Relaxed structures from a DFT study of Si3Ge (P-4m2) with Ti on 6.25% of the Ge sites (7.5×10²⁰ cm⁻³); ordered alloy, periodic array of neutral dopants, at the undoped r2SCAN lattice

They can include metastable forms, forms that only their symmetry keeps from distorting, and reference structures, such as a clean host or a free molecule. Many lattices were held, and may come from another functional.

A doped cell (15 Ge, 48 Si and 1 Ti atoms), relaxed in r2SCAN on the undoped crystal's lattice:
64
Lattice="0 0 -10.9852 7.7711 7.7711 5.4926 7.7711 -7.7711 -5.4926" pbc="T T T"
Si 7.771 -5.757 -14.992
Si 5.814 -3.874 -12.368
Si 9.727 -3.874 -12.368
Ge 3.868 -3.869 -10.983
Ge 7.771 -3.885 -10.985
Ti 0.001 -0.002 -10.983
Ge 3.897 -0.001 -10.977
Ge 7.771 -0.003 -10.98
Ge 11.645 -0.001 -10.977
Si 7.771 -5.829 -9.591
Si 3.879 -1.941 -9.571
Si 7.771 -1.946 -9.579
Si 11.663 -1.941 -9.572
Si 3.879 1.938 -9.571
Si 7.771 1.941 -9.58
Si 11.663 1.938 -9.571
Si 5.816 -5.815 -8.269
Si 1.958 -1.957 -8.204
Si 5.828 -1.945 -8.236
Si 9.714 -1.945 -8.237
Si 5.828 1.942 -8.237
Si 9.714 1.942 -8.237
Si 1.958 1.953 -8.204
Si 13.584 1.954 -8.204
Si 5.831 -3.894 -6.901
Si 9.711 -3.894 -6.902
Si 1.944 -0.002 -6.883
Si 5.828 -0.002 -6.894
Si 9.714 -0.002 -6.894
Si 13.598 -0.002 -6.883
Si 5.831 3.89 -6.902
Si 9.711 3.89 -6.901
Ge 7.771 -3.878 -5.496
Ge 3.889 -0.003 -5.489
Ge 7.771 -0.003 -5.493
Ge 11.654 -0.002 -5.489
Ge 3.903 3.903 -5.49
Ge 7.771 3.872 -5.497
Si 3.898 -1.96 -4.106
Si 11.644 -1.959 -4.106
Si 7.771 -1.939 -4.088
Si 7.771 1.933 -4.09
Si 3.898 1.955 -4.106
Si 11.644 1.955 -4.106
Si 7.771 5.753 -4.008
Si 1.955 1.956 -2.777
Si 5.827 -1.945 -2.745
Si 9.715 -1.946 -2.744
Si 5.827 1.942 -2.745
Si 9.715 1.942 -2.745
Si 5.813 5.814 -2.712
Si 2.017 -0.002 -1.481
Si 13.526 -0.001 -1.48
Si 5.836 -0.001 -1.4
Si 9.706 -0.001 -1.4
Si 5.814 3.871 -1.384
Si 9.727 3.871 -1.383
Ge 3.868 3.865 0.002
Ge 7.771 3.881 0
Ge 11.674 3.864 0.002
Ge 7.771 7.768 0.002
Si 7.771 5.825 1.395
Si 5.816 5.812 2.716
Si 9.726 5.811 2.716
